Calculated properties

crystal; symmetry; case; theory; result
HfSrGeO5; C2/c; -; hybrid DFT (HSE06); magnetization M 0.0 μB per atom
GaCrTeO6; P42nm; -; r2SCAN+U; average volume per atom 10 Å3/atom
olivine-type Mg2SiS4; Pnma; -; Boltzmann equation in r2SCAN+rVV10; "wave-like tunneling fraction of the lattice thermal conductivity at 300 K from the Boltzmann transport equation with r2SCAN 8.20 %; max/min LTC anisotropy at 300 K (DFT-r2SCAN + BTE) 1.98; lattice thermal conductivity along the least conductive direction at 300 K (BTE, r2SCAN) 3.70 W m⁻¹ K⁻¹; r2SCAN BTE mode-averaged phonon linewidth normalized by frequency at 300 K 1.38 %; isotropically averaged lattice contribution to the thermal conductivity at 300 K (vdW-corrected r2SCAN) 5.3 W m⁻¹ K⁻¹"
lead orthogermanate; P42/mbc; -; DFT (r2SCAN); "calculated density 8.40 g/cm^3; energy relative to the most stable decomposition products 43 meV atom⁻¹; cohesive energy (E_coh) 4.48 eV per atom"
MgMnTe2; P-4m2; -; r2SCAN, with PBEsol+U's ε∞; low-frequency dielectric constant 8
La3Cu4As4O2; I4/mmm; (105) surface; DFT (r2SCAN); surface energy γ 0.8 J m⁻²
CaNbO3; Pnma; -; DFT (r2SCAN); "root mean square Fermi velocity 4.89 10⁵ m/s; ωp (E ∥ a) 4.23 eV; plasma frequency along the b axis 4.03 eV; plasma energy along the c direction 3.88 eV"
PtTe; R-3m; -; the Boltzmann equation for a metal (r2SCAN, scaled by Ziman's formula, with PBEsol's spin-orbit correction); electrical resistivity due to phonon scattering at 77 K in the Ziman approximation, using r2SCAN with any correction for spin-orbit interaction 3.16 μΩ·cm
VTaC2; R-3m; -; anisotropic Eliashberg theory in PBEsol; Tc (aniso. Eliashberg) 9.3 K
CuLu3O6; P-1; -; r2SCAN+U; "G-modulus 76 GPa; Young's modulus E 197 GPa"
Ti3Si2; P4/mbm; -; DFT (r2SCAN); average volume per atom 15 Å3/atom
ordered Mg0.5Zn0.5O; I-42d; (102) surface plane; DFT (r2SCAN); surface energy γ 1.4 J m⁻²